Simulation summary

Task: estimate the r²SCAN result for Sc3Pb7 [Cmmm].
Answer: elastic Debye temperature 154.9 K

Q: What does GGA-PBEsol give for Al2 Fe1 Hf2 Ir2 Ni1 [P-4m2]?
A: The elastic Debye temperature is 315.3 K.

Q: What does r²SCAN give for Ba2 Hf1 O1 S3 [Immm]?
A: The elastic Debye temperature is 305.2 K.

Task: estimate the GGA-PBEsol result for Sr2ZrSnO6 [C2/m] (on the lattice of Sr2ZrTiO6).
Answer: elastic Debye temperature 487.2 K

Q: What does LDA give for S5 Te1 Zn6 [P31m]?
A: The elastic Debye temperature is 314.8 K.

Q: What does GGA-PBEsol give for HfAu4Zn [C2/m]?
A: The elastic Debye temperature is 211.4 K.

Q: What does GGA-PBEsol give for Pt6 Si1 Sr2 [C2/m]?
A: The elastic Debye temperature is 253.1 K.

Task: estimate the GGA-PBEsol result for Ag1 Ni3 Sb1 Sn2 [Cm].
Answer: elastic Debye temperature 280.0 K

Task: estimate the HSE06 result for Ca3 Se1 Te2 [P-3m1].
Answer: elastic Debye temperature 274.6 K

Q: What does r²SCAN give for Zr2CdAl [P4/mmm]?
A: The elastic Debye temperature is 314.4 K.

Q: What does GGA-PBEsol give for In1 N4 Sc2 Y1 [Pmmm]?
A: The elastic Debye temperature is 640.7 K.

Q: What does GGA-PBEsol give for Ta2Mn [I4/mmm]?
A: The elastic Debye temperature is 346.5 K.

Q: What does GGA-PBEsol give for Cr1 Ir3 [Pm-3m]?
A: The elastic Debye temperature is 485.1 K.

Task: estimate the GGA-PBEsol result for Cu1 Pd1 [Pmmn].
Answer: elastic Debye temperature 322.4 K

Task: estimate the r²SCAN result for VAs2 [I4/mmm].
Answer: elastic Debye temperature 390.9 K

Q: What does HSE06 give for Ba1 La2 Pt1 [R-3m]?
A: The elastic Debye temperature is 94.45 K.

Task: estimate the GGA-PBEsol result for ordered Cd0.6Zn0.4Se [Imm2].
Answer: elastic Debye temperature 212.0 K

Q: What does SevenNet-0 (machine-learned potential) give for As3 Ga5 In1 Sb3 [Pmm2]?
A: The elastic Debye temperature is 205.8 K.

Task: estimate the GGA-PBEsol result for Ti5Ag3 [P4/mmm].
Answer: elastic Debye temperature 331.6 K

Task: estimate the HSE06 result for Co1 Si1 Ta1 [R-3m].
Answer: elastic Debye temperature 443.3 K

Task: estimate the GGA-PBEsol result for Hf1 Nb1 Pb1 Ti1 [P4mm].
Answer: elastic Debye temperature 267.4 K

Q: What does r²SCAN give for magnesium tin nitride [Cm]?
A: The elastic Debye temperature is 490.3 K.

Task: estimate the r²SCAN result for Au1 Nb3 Ta2 [Cmmm].
Answer: elastic Debye temperature 278.6 K

Task: estimate the GGA-PBEsol result for Zr2TiMo9 [Immm].
Answer: elastic Debye temperature 396.5 K